orthorhombic AgCuPd₄La₄ (Pmmm, #47), 1/1 SL by PET-OMat-S (machine-learned potential) → V/N 24.3 Å³ per atom
Ti2CrCo (P4/mmm) by MACE-MPA-0 (machine-learned potential) → V/N 13.4 Å³ per atom